DFT results

Formula	Symmetry	System	Method	Remark	Result
Σ27 (115)[1-10] symmetric tilt grain boundary in rock-salt MgO	-	-	DFT-PBEsol	from thin grains and few k-points, so it can be tenths of an eV off; the two grains' band edges are offset, which narrows the gap	highest occupied level vs. bulk VBM 0.01 eV; E_LUL − E_CBM,bulk -1.18 eV
palladosilicide (palladium silicide)	-	r2SCAN structure	hybrid DFT (HSE06)	-	ρ₀λ product along a (constant mean free path approximation) 22.9 ×10⁻¹⁶ Ω m²; ρ₀λ product along c (constant mean free path approximation) 14.2 ×10⁻¹⁶ Ω m²; ρλ (constant λ, from direction-averaged σ) 19.0 ×10⁻¹⁶ Ω m²
rutile TiO2 with 4 interstitial H and 1 Ti vacancy in 16 formula units	-	lowest arrangement found, stress-free, space group C2/m, the ideal rutile cell's axes a ≤ b	DFT (LDA)	the same calculation in PBEsol on the r2SCAN+rVV10 structure missed its lab check	clamped-ion permittivity ε_∞,a 6.83; high-frequency dielectric constant along b 6.83; optical permittivity ε_∞ along c 8.10
gas-phase dissociation Pd(allyl)(NH2) → Pd(allyl) + NH2	-	-	r2SCAN-D4//ωB97X-D3(BJ)	not checked against measurements	BDE at 0 K 3.04 eV
cubic copper	Fm-3m, #225	Ag replacing Cu at the coherent twin interface with (111) twin plane	DFT (r2SCAN)	-	Bader charge of Ag at the site nearest the fault plane -0.17 e; nearest-neighbour distance of Ag at the site closest to the fault plane 2.585 Å; silver Bader net charge away from the fault (bulk-like site) -0.17 e; shortest bond length of Ag in the bulk-like region away from the fault 2.584 Å; defect relaxation volume away from the fault, in the bulk-like region 6.3 Å^3
the gas-phase ion-pair formation e⁻ + HfCpCl3 → HfCl3⁺ + Cp⁻ + e⁻	-	-	ωB97M-V//ωB97X-D3(BJ)	not checked against measurements	minimum energy thermochemically required for the reaction at 0 K 10.55 eV
the gas-phase dissociation SeH(OEt) → SeH + OEt	-	-	ωB97M-V//ωB97X-D3(BJ)	not checked against measurements; a structure keeps a stray imaginary mode	BDE at 0 K 2.06 eV
2-atom cluster of nickel on an α-cristobalite SiO2(101) slab terminated with 4.9 single silanols nm⁻²	-	unreacted with the surface	HSE06+D3(BJ)//r2SCAN+rVV10	the same calculation in r2SCAN+rVV10 missed its lab check; may include a change of the surface itself; rests on an intact structure that is metastable against reacting with the surface	energy of the heaped or upright form less the flat-lying form -0.05 eV
polar orthorhombic (Pca21) HfO2 with Mg on 3.12% of the cation sites and compensating vacancies on 1.56% of the O sites	-	(111) film at -1% biaxial strain, one quasi-random Hf31MgO63 cell, single domain, axis 1 the long one and 3 along the polarization as counted from fluorite	DFT (r2SCAN)	not checked against measurements	elastic constant C44 92 GPa; elastic constant C55 90 GPa; elastic constant C66 130 GPa
an isolated pair of neutral Ne and Ba atoms	-	lowest electronic state found, head-on collision, by centre-of-mass energy	scalar-relativistic ωB97M-V	not checked against measurements	minimum internuclear distance at a collision energy of 1000 eV 0.510 Å
the reaction SiBr2I* → SiBrI* + Br* on Si-terminated TiSi(210) (axes b < c < a)	-	-	RPBE//rev-vdW-DF2	not checked against measurements	reaction energy with each species adsorbed separately -0.17 eV
isolated Cu⁰–Tc⁰ atom pair	-	lowest electronic state found, spin-unrestricted	scalar-relativistic Hartree-Fock	unlike r2SCAN's	net number of unpaired spins at a separation of 1.8 Å 6; net number of unpaired spins at a separation of 2 Å 6